Calculated properties

Crystal & Space group & Functional & Result \\
\hline
EuGe3I8 & P3m1 & r2SCAN+rVV10 & site moments (Eu) 6.91 μB \\
NiCu2Zn & P4/mmm & r2SCAN & width of hyperbolic range 0.00 eV; mean interband ε2 from 800 to 2500 nm 32 \\
WNiPt & Imm2 & r2SCAN & permittivity at 633 nm (ε1) 7.5; permittivity at 633 nm (ε2) 32 \\
K5AgSb2 & R-3m & r2SCAN + SOC & r2SCAN gap with the coupling 1.19 eV \\